Calculations on Na2TlCrO4 (I-42m, no. 121) with r²SCAN+U yield a magnetic moment of 0.00 μB/atom.

With r²SCAN+U, we obtain for Ba2MnRhO6 (P-3m1, no. 164) a magnetic moment of 0.00 μB/atom.

With r²SCAN, we obtain for MnCrVSe3 (Cc, no. 9) a magnetic moment of 0.00 μB/atom.

Calculations on Co2SiO4 (I-42d) with r²SCAN yield a magnetic moment of 0.00 μB/atom.

With r²SCAN, we obtain for K3TcO2F3 (P4/mmm) a magnetic moment of 0.00 μB/atom.

With r²SCAN+rVV10, we obtain for Ca4La2CTe5 (P-3m1, no. 164) a magnetic moment of 0.00 μB/atom.

With r²SCAN, we obtain for LuZnSi (P-6m2) a magnetic moment of 0.00 μB/atom.

With r²SCAN+rVV10, we obtain for VO(PO4) (C2/m, no. 12) a magnetic moment of 0.00 μB/atom.